Within HSE06-D3(BJ)//r²SCAN+rVV10, the reaction N-[C6H12BO2]* + Hf(NMe2)4 → N-Hf(NMe2)3* + [C6H12BO2]NMe2 (Hf(NMe2)4 = tetrakis(dimethylamido)hafnium) at a full inhibitor layer of pinacolborane (bound by HBpin + H* → BC6H12O2* + H2; 1.7 per nm²), less one molecule per cell, on amorphous Si3N4 film surface with NH2 and NH site densities of 4.3 and 4.3 nm⁻², respectively (1.16 nm² cell) (remark: not checked against measurements; crowded by its periodic images; its edge-sharing tetrahedra may be unusually reactive; one patch of a glass that a learned potential made; the slab has a lower form) is found to have an activation barrier (from the adsorbed state) of 2.54 eV.
The reaction [C4H9S]* + MoO2(acac)2 → acac* + [C4H9S]MoO2(acac) (MoO2(acac)2 = bis(acetylacetonato)dioxomolybdenum) at a full inhibitor layer of butanethiol (bound by BuSH → C4H9S* + ½ H2; 5.6 per nm²), less one molecule per cell, on TiN (100), bare (1.78 nm² cell) was studied in rev-vdW-DF2//r²SCAN+rVV10 (remark: not checked against measurements; a higher saddle may lie on the way; a structure isn't fully relaxed; from a constrained structure, not a true saddle; its electronic state is in doubt; the reference layer relaxed to a lower form), where its activation barrier (from the adsorbed state) equals 3.67 eV.
Within r²SCAN+rVV10, the reaction acetone → C3H5O* + H* (as an enolate) on amorphous HfO2 with 6.7 OH per 100 Å² of surface (1.19 nm² cell) (remark: this method missed its lab check on barriers; one patch of a glass that a learned potential made) is found to have an activation barrier (from the adsorbed state) of 0.73 eV and a transition-state energy (relative to the separated reactants) of -0.33 eV.
Within optB88-vdW//r²SCAN+rVV10, the reaction Mo(PhEt)(PhEt·H)* + H2 → MoH(PhEt)(PhEt·H)* + H* (with that H on an atom that held the fragment) on amorphous TiO2 (4.1 OH per nm²) after chemisorption of Mo(PhEt)2 as O-Mo(PhEt)(PhEt·H)* at O-H* sites, with no ligand released (1.46 nm² cell) (remark: not checked against measurements; a lower path may exist; one patch of a glass that a learned potential made; the precursor's own reaction is doubtful) is found to have an activation barrier (from the adsorbed state) of 1.33 eV and a transition-state energy (relative to the separated reactants) of 1.21 eV.
Within HSE06-D3(BJ)//r²SCAN+rVV10, the reaction MoO2(acac)* + H2 → MoHO(OH)(acac)* on Cu2O(100) with 5.6 bridging OH per nm² (a model of copper's native oxide), carrying the product of O-H* + MoO2(acac)2 → O-MoO2(acac)* + Hacac (1.43 nm² cell) (remark: not checked against measurements; the precursor's own reaction is doubtful) is found to have an activation barrier (from the adsorbed state) of 1.46 eV, a transition-state energy (relative to the separated reactants) of 1.33 eV and a reaction energy (from the separated reactants to the adsorbed products) of 0.25 eV.
The reaction Hf(OtBu)4 → Hf(OtBu)3* + OtBu* (Hf(OtBu)4 = tetrakis(tert-butoxo)hafnium) on Ru(0001) with a (2×2) overlayer of 0.25 ML O in hcp hollow sites (1.76 nm² cell) was studied in optB88-vdW//r²SCAN+rVV10 (remark: r2SCAN+rVV10 missed its lab check on barriers; includes a rearrangement of the surface; the saddle covers only part of the step; the saddle may be that of another motion), where its activation barrier (from the adsorbed state) equals 0.35 eV.
Within r²SCAN+rVV10, the reaction [C2H3O2]* + MoO2(acac)2 → acac* + [C2H3O2]MoO2(acac)* (MoO2(acac)2 = bis(acetylacetonato)dioxomolybdenum) at a full inhibitor layer of acetic acid (bound by AcOH + OH* → C2H3O2* + H2O; 5.4 per nm²) on amorphous Al2O3 with 7.2 OH per nm² (1.11 nm² cell) (remark: not checked against measurements; a higher saddle may lie on the way; crowded by its periodic images; from a constrained structure, not a true saddle; one patch of a glass that a learned potential made; the reference layer relaxed to a lower form; the slab has a lower form) is found to have an activation barrier (from the adsorbed state) of 2.74 eV.
Within RPBE//r²SCAN+rVV10, the reaction C2H5S2* → C2H5S* + S* at a full inhibitor layer of 1,2-ethanedithiol (bound by ethanedithiol → C2H5S2* + ½ H2; 6.1 per nm²) on bare Cu(111) slab (1.48 nm² cell) (remark: r2SCAN+rVV10 missed its lab check on layers' densities and losses; a surface atom is also pulled from its site) is found to have an activation barrier of 1.01 eV.
Within optB88-vdW//r²SCAN+rVV10, the reaction HfCl4 → HfCl3* + Cl* on bare β-Mo2N(001) (1.44 nm² cell) (remark: r2SCAN+rVV10 missed its lab check on barriers; its electronic state is in doubt; r2SCAN+rVV10's magnetism here may be an artefact; the slab has a lower form) is found to have an activation barrier (from the adsorbed state) of 0.84 eV and a transition-state energy (relative to the separated reactants) of -2.68 eV.
Within rev-vdW-DF2//r²SCAN+rVV10, the reaction Ge-H* + Hf(NEtMe)4 → Ge-Hf(NEtMe)3* + HNEtMe (Hf(NEtMe)4 = tetrakis(ethylmethylamido)hafnium) on Si0.5Ge0.5(100)-(2×1), with one H on each dimer atom (1.22 nm² cell) (remark: r2SCAN+rVV10 missed its lab check on barriers; crowded by its periodic images; one random arrangement of the alloy) is found to have an activation barrier (from the adsorbed state) of 0.27 eV and a transition-state energy (relative to the separated reactants) of -0.51 eV.
Within RPBE//r²SCAN+rVV10, the reaction C3H4F3S* → C3H4F3* + S* at a full inhibitor layer of CF3C2H4SH (bound by CF3C2H4SH → C3H4SF3* + ½ H2; 5.9 per nm²) on bare Mo(110) slab (1.54 nm² cell) (remark: r2SCAN+rVV10 missed its lab check on layers' densities and losses; the top and products are at different molecules of the layer) is found to have an activation barrier of 0.76 eV.
Within ωB97M-V//r²SCAN+rVV10, the reaction C6H15Si* + H2 → C6H16Si + H* at a full inhibitor layer of butyl(dimethylamino)dimethylsilane (bound by SiMe2(nBu)(NMe2) + H* → SiC6H15* + C2H7N; 2.1 per nm²) on amorphous SiO2 with 4.1 OH per nm² (1.45 nm² cell) (remark: r2SCAN+rVV10 missed its lab check on layers' densities and losses; one patch of a glass that a learned potential made; the slab has a lower form) is found to have an activation barrier (from the adsorbed state) of 2.69 eV, a transition-state energy (relative to the separated reactants) of 2.62 eV, a reaction energy (from the separated reactants to the adsorbed products) of 1.24 eV, a reaction energy (from the separated reactants to the separated products) of 1.81 eV and a desorption energy of the gaseous product of 0.57 eV.
The reaction C4H9S* → C4H8 + SH* at a full inhibitor layer of butanethiol (bound by BuSH → C4H9S* + H*; 5.1 per nm²) on bare C54 TiSi2(001) surface (1.57 nm² cell) was studied in r²SCAN+rVV10 (remark: this method missed its lab check on layers' densities and losses; the slab has a lower form), where its activation barrier equals 1.72 eV, its reaction energy (to the adsorbed products) equals 1.07 eV, its reaction energy (to the separated products) equals 1.57 eV and its desorption energy of the gaseous product equals 0.50 eV.
Within RPBE//r²SCAN+rVV10, the reaction Co(CO)3(NO) → Co(CO)3* + NO* on bare Co(0001) slab (0.84 nm² cell) (remark: r2SCAN+rVV10 missed its lab check on barriers) is found to have an activation barrier (from the adsorbed state) of 0.41 eV and a transition-state energy (relative to the separated reactants) of -0.20 eV.
The reaction Ru(CO)3(dmbd·H)* + H2 → Ru(CO)2(dmbd·H)(H2)* + CO on amorphous WO3 with 4.1 OH per nm² (a model of tungsten's native oxide), carrying the product of O-H* + Ru(dmbd)(CO)3 → O-Ru(CO)3(dmbd·H)* (1.46 nm² cell) was studied in r²SCAN+rVV10 (remark: not checked against measurements; one patch of a glass that a learned potential made; the ligand could probably leave far faster unaided; the saddle may be that of another motion), where its activation barrier (from the adsorbed state) equals 1.43 eV and its transition-state energy (relative to the separated reactants) equals 1.33 eV.
Within ωB97M-V//r²SCAN+rVV10, the reaction O-H* + Hf(MeCp)2Me(OMe) → O-Hf(MeCp)2(OMe)* + CH4 (Hf(MeCp)2Me(OMe) = methoxo(methyl)bis(methylcyclopentadienyl)hafnium) on Si(100)-(2×1) surface with one OH and one H per dimer and all OH groups aligned on one side of the row (1.18 nm² cell) (remark: r2SCAN+rVV10 missed its lab check on barriers) is found to have an activation barrier (from the adsorbed state) of 0.62 eV and a transition-state energy (relative to the separated reactants) of -0.51 eV.